First-principles data

## reduced-density amorphous InGaZnO$_4$ (ρ = 5.53 g cm⁻³), O atom (bonded to 1 In and 2 Ga; 3.62 Å from the defect) at an O vacancy holding one H (charge -1; as H on metal; the missing O was bonded to 2 In and 1 Zn; nearest metals In at 2.0 Å, In at 2.1 Å, Zn at 2.7 Å, Zn at 3.5 Å and In at 3.6 Å)
LAK on r2SCAN geometries results
remark: such values missed their lab check; a learned potential made the glass; it may ionize in a larger cell; metals trap two of the electrons, and in HSE06 such forms are almost never as stable as charge +1
NQCC C_Q for ¹⁷O: 5.12 MHz